SnSi7 [P-4m2], -1% biaxial strain in the (001) plane / TPSS / mean atomic volume 21.6 Å³ per atom